Computed values

crystal	system	theory	remark	Arrhenius activation energy for molecular desorption (250 °C) [eV]	log10 of the molecular desorption rate constant in s⁻¹ at 150 °C	log10 of the molecular desorption rate constant in s⁻¹ at 250 °C	log10 of the molecular desorption rate constant in s⁻¹ at 350 °C
amorphous SiO2 with 4.1 OH per nm²	tricarbonyl(1,3-cyclohexadiene)ruthenium adsorbed on a full inhibitor layer of bis(dimethylamino)dimethylsilane (bound by SiMe2(NMe2)2 + H* → SiC4H12N* + C2H7N; 2.1 per nm²), less one molecule per cell,, 1.45 nm² cell	transition-state theory on optB88-vdW//r2SCAN+rVV10	not checked against measurements; one patch of a glass that a learned potential made; the reference layer relaxed to a lower form; the slab has a lower form; with estimated vibrations	0.82	8.3	10.1	11.4